Computed values

C16H12Br2N4Zn (space group P-1)
functional: r2SCAN+rVV10
average net Bader charge per Zn atom: 1.11 e
average net Bader charge per C atom: 0.26 e
average net Bader charge per N atom: -1.30 e
average net Bader charge per H atom: 0.10 e
average net Bader charge per Br atom: -0.63 e